First-principles data

monoclinic HgCdBeTe₃ in Cm
functional: hybrid DFT (HSE06)
calculated band gap: 1.52 eV